First-principles data

At the GGA-PBEsol level, orthorhombic Nb$_2$CSi (space group Pmc2$_1$, orthorhombic) shows a volume of 13.7 Å³ per atom. At the PBE0 level, Ru4GeSi3 (space group R3) (remark: doubtful: the step to a band edge, which was taken from another method's bands, may not hold here) shows a theoretical smallest direct gap of 1.377 eV. At the HSE06@PBE level, W3TeO12 (space group Amm2) (remark: doubtful: the step to a band edge, which was taken from another method's bands, may not hold here) shows a theoretical band gap of 3.03 eV. According to GGA-PBEsol, orthorhombic SiGe (space group Imm2, orthorhombic) ((001) in-plane biaxial strain of -0.5%) has a lattice constant a of 3.897 Å, a lattice constant b of 6.739 Å, a lattice constant c of 6.806 Å, a density of 3.743 g/cm³, a mean distance to the nearest neighbour of 2.371 Å and a shortest distance from Si to its first shell of neighbours of 2.362 Å. At the PBE+D3(BJ) level, trigonal zirconium diselenide (space group P$\bar{3}$m1, trigonal) shows a volume of 24.2 Å³ per atom. According to GGA-PBE, hexagonal Zr$_3$Fe$_4$Sb$_2$ (space group P$\bar{6}$2m, hexagonal) (+3% [11$\bar{2}$0] uniaxial strain) (remark: doubtful: the average over energy may be far from the value at the Fermi level itself, and can even change the other way) has a density of states within about 0.2 eV of the Fermi level of 0.805 states/eV per atom. At the rigid-ion Morse (force field) level, monoclinic Zr$_6$TiGeO$_{16}$ (space group C2, monoclinic) shows a lowest optical phonon at the zone centre (negative if imaginary) of 71.72 cm⁻¹. According to GGA-PBE, orthorhombic Zr$_3$TiO$_8$ (space group Amm2, orthorhombic) (-0.5% [100] uniaxial strain) has a volume of 11.2 Å³ per atom.